Simulation summary

At the r2SCAN+rVV10 level, niobium- and nitrogen-doped tetragonal ZrO2 (space group P42/nmc) with Nb on 12.5% of the cation sites and N on 6.25% of the anion sites (cell and ions relaxed to zero stress, single Zr28Nb4O60N4 SQS cell) shows an effective coordination number of Nb of 4.8, a mean bond length at Nb sites of 1.980 Å, an effective coordination number of Zr of 6.6, a mean bond length at Zr sites of 2.151 Å, an effective coordination number of O of 3.2 and a mean bond length at O sites of 2.134 Å. According to r2SCAN+rVV10, tetragonal (P42/nmc) Hf0.5Zr0.5O2 with La on 12.5% of the cation sites and Nb on 12.5% of the cation sites (stress-free, one quasi-random Hf12Zr12La4Nb4O64 cell) has an effective coordination number of Nb of 4.4, a mean bond length at Nb sites of 1.922 Å, an effective coordination number of O of 3.0 and a mean bond length at O sites of 2.127 Å. At the r2SCAN+rVV10 level, perovskite SrTiO3 with 1 Al for Ti and 1 Nb for Ti in 4 formula units (lowest arrangement found, stress-free, space group P4/m) (remark: not checked against measurements) shows an effective coordination number of Nb of 6, a maximum displacement of niobium atoms from their ideal sites of 0.00 Å, an average distance from Al to its bonded neighbors of 1.925 Å, a shortest bond distance involving aluminum of 1.918 Å, an effective coordination number of Al of 6 and a maximum displacement of aluminum atoms from their ideal sites of 0.00 Å.